{"compound": "antifluorite Rb₂S", "method": "r2SCAN+rVV10", "energy above the convex hull [meV/atom]": 0.0, "cohesive energy [eV/atom]": 2.81, "crystal density [g/cc]": 2.95, "measured": "cohesive energy 192 kcal/mol (298 K), density 2.91 g/cm³ (cubic, 298 K)"}
{"compound": "La2HfVN5", "space_group": "Cmc21", "method": "DFT (r2SCAN)", "energy above the convex hull [meV/atom]": 23, "cohesive energy [eV/atom]": 6.36, "crystal density [g/cc]": 7.42, "formation energy per atom including spin-orbit coupling [eV/atom]": -1.603}